Calculated properties

According to RPBE, B2 RuGa in Pm-3m, #221 (remark: not checked against measurements) has a squared Drude plasma energy of 51.9 eV².